DFT results

1. MoSe$_3$Te$_3$W$_2$ (space group Cm): LDA (remark: doubtful) electron band mass 0.54 m_e
2. B$_6$NP$_5$ (space group Cm), $\mathrm{Hg_{B}}$ (site 4 of 4), 1 in 24: B3LYP (remark: doubtful: the moment doesn't fit the electron count, so bands are partly filled on this k-mesh) computed max. energy gap near E$_F$ 1.676 eV, computed energy separation between the highest filled and lowest empty states 0.000 eV, net μ$_{spin}$ per cell 0.750 μB, maximum atom-resolved spin moment 0.169 μB
3. InNaSe$_2$ (space group R$\bar{3}$m), $\mathrm{H_{i}}$[0], 28-atom cell, from the pure elements: GGA-PBE (remark: doubtful: it includes the strain energy of another functional's geometry) formation energy E$_f$ 1.34 eV
4. HfO$_8$Si$_2$Ti (space group I$\bar{4}$m2), $\mathrm{V_{Si}}$[0] (site 1 of 2), 36-atom cell: GGA-PBE average outward relaxation of the first-neighbor shell around the defect 0.216 Å, largest displacement of a host atom 0.622 Å
5. aluminum phosphide (space group Imm2), $\mathrm{V_{P}}$[0], under -1% of biaxial strain in the (110) plane, 32-atom cell, Al-rich: GGA-PBE (remark: doubtful: it includes the strain energy of another functional's geometry) formation energy E$_f$ 2.83 eV
6. MgNiTe$_4$(001) surface (space group P2$_1$/c), 6.7 Å film: GGA-PBEsol mean NN distance 2.588 Å, geometric slab thickness excluding atomic radii 5.193 Å, shortest nearest-neighbor distance 2.504 Å
7. C$_2$TiV (space group R$\bar{3}$m): LDA (remark: doubtful: it includes the strain energy of another functional's geometry) formation energy from the elements -0.78 eV atom⁻¹
8. AlAsGaP (space group Pmm2), $\mathrm{In_{Ga}}$, 1 in 8: rSCAN (remark: doubtful: it includes the strain energy of another functional's geometry) substitutional energy 0.33 eV
9. tantalum, thin (111)-oriented layer, about 10 Å thick, with Ti for the outermost Ta: r²SCAN electronic density of states near the Fermi level (within about 0.2 eV) 1.339 states/eV per atom
10. zinc-blende GeC (space group F-43m), Al substituting for Ge, 1 in 16: r2SCAN+D3(BJ) (remark: doubtful: it includes the strain energy of another functional's geometry) substitutional energy 0.14 eV
11. tungsten phosphide(11$\bar{2}$0) surface (space group P$\bar{6}$m2), 11.2 Å film: GGA-PBEsol work function 4.74 eV
12. AuPb$_4$Rh(100) surface (space group I422), 10.7 Å film: GGA-PBEsol work function 3.85 eV
13. N$_5$Nb$_3$Ta$_2$ (space group P$\bar{6}$m2), $\mathrm{Hf_{Ta}}$, 1 in 8: GGA-PBEsol (remark: doubtful) electronic density of states near the Fermi level (within about 0.4 eV) 0.161 states/eV per atom
14. tantalum hemicarbide, thin (11$\bar{2}$0)-oriented layer, about 8 Å thick: r²SCAN work function 3.82 eV
15. NdRh2Si2(100) surface (space group I4/mmm), 8.0 Å thick film: GGA-PBEsol mean NN distance 2.495 Å, geometric slab thickness excluding atomic radii 6.230 Å, shortest nearest-neighbor distance 2.337 Å
16. alpha-magnesium, $\mathrm{Ag_{Mg}}$, 4.17% Ag: GGA-PBEsol electronic density of states near the Fermi level (within about 0.4 eV) 0.379 states/eV per atom
17. As$_2$CoLi$_2$Mn(001) surface (space group P$\bar{4}$m2), 18.7 Å film: MACE-MPA-0 (machine-learned potential) γ$_{surf}$ 0.32 J/m²
18. CLaLi$_3$Se (space group Cm), $\mathrm{P_{Se}}$, 1 in 4: vdW-DF-cx (remark: doubtful) net μ$_{spin}$ per cell 0.374 μB, maximum atom-resolved spin moment 0.158 μB
19. EuO (space group Fm-3m): SevenNet-l3i5 (machine-learned potential) formation energy from the elements -2.79 eV atom⁻¹; vs experiment: formation enthalpy = -587.4 kJ/mol, or -3.044 eV/atom (rock-salt, 298 K)
20. InGaAlN3 (space group P21): GLLB-SC computed band gap E$_g$ 2.99 eV
21. ReSSe (space group R3m), free-standing 2D crystal, 3 layers: PBE+D3(BJ) electronic density of states near the Fermi level (within about 0.2 eV) 0.692 states/eV per atom
22. NNaSn(11$\bar{2}$0) surface (space group P6$_3$mc), 8.3 Å film: HSE06 computed band gap E$_g$ 1.18 eV
23. Al$_6$As$_4$PSb(010) surface (space group Cm), 6.1 Å film: PBEsol+D3(BJ) (remark: doubtful: it includes the strain energy of another functional's geometry) γ$_{surf}$ 1.09 J/m²
24. Au$_2$Sr(11$\bar{2}$0) surface (space group P6/mmm), 12.0 Å film: GGA-PBE mean NN distance 2.947 Å, geometric slab thickness excluding atomic radii 9.635 Å, shortest nearest-neighbor distance 2.731 Å